{"compound": "OH-terminated amorphous Al₂O₃ (7.2 OH nm⁻²)", "system": "reaction O-H* + Ru(tmm)(CO)3 → O-Ru(CO)3(tmm·H)* (Ru(tmm)(CO)3 = tricarbonyl(trimethylenemethane)ruthenium) at a full inhibitor layer of bis(dimethylamino)dimethylsilane (bound by SiMe2(NMe2)2 + H* → SiC4H12N* + C2H7N; 1.8 per nm²), 1.11 nm² supercell", "method": "r2SCAN+rVV10", "remark": "an unconfirmed saddle; one patch of a glass that a learned potential made; the slab has a lower form", "Bader charge on the reacting O atom in the transition state [e]": -1.37, "Bader charge on the reacting H atom in the transition state [e]": 0.42, "Bader charge on the reacting Ru atom in the transition state [e]": 1.09, "Bader charge on the reacting C atom in the transition state [e]": -0.18}
{"compound": "(101)-oriented alpha-cristobalite SiO₂ with a silanol number of 4.9 OH/nm2 (all single silanols)", "system": "reaction O-H* + SiH3(NiPr2) → O-SiH2(NiPr2)* + H2 (first ligand exchange), 1.63 nm² supercell", "method": "r2SCAN+rVV10", "remark": "charges from the smooth valence density", "net Bader charge of the reacting O at the TS [e]": -1.53, "net Bader charge of the reacting Si at the TS [e]": 2.83}